First-principles data

When TiNbO₄ (No. 8) is calculated with r2SCAN+U, the avg. Bader vol. (Ti) is 7.3 Å3, the avg. Bader vol. (Nb) is 9.7 Å3 and the avg. Bader vol. (O) is 12.6 Å3. We ran r2SCAN meta-GGA on NdMoReO₈ (No. 14) and found that its average electron effective mass is 4.00 m₀. We ran r2SCAN meta-GGA on MoPt₂Ag (No. 123) and found that its K_0 is 206 GPa. When CsCl-type thallous chloride is calculated with r2SCAN+rVV10, the average electron effective mass is 0.25 m₀. Experiment gives it an electron mass of 0.56 m_e (polaron mass, low temperature, cyclotron resonance). We ran r2SCAN meta-GGA on Sc4Ag2In5 (P2/m) and found that its formation enthalpy is -0.4 eV per atom. We ran r2SCAN meta-GGA on AgAsS₂ (No. 4) and found that its density-of-states mass of conduction electrons is 0.53 m₀, its N_c at room temperature is 9.7e+18 cm^-3, its spacing of the two lowest CBs is 0.85 eV, its valence-band hole effective mass is 0.69 m₀, its density of states effective mass of holes is 1.5 m₀ and its effective density of states at the valence band edge at room temperature is 4.6e+19 cm^-3. We ran r2SCAN+U+rVV10 on molybdenum(IV) fluoride (No. 1) and found that its avg. Bader charge (Mo) is 2.62 e and its avg. Bader charge (F) is -0.66 e. When CoMnCr₄S₈ (No. 216) is calculated with r2SCAN meta-GGA, the K_0 is 91 GPa.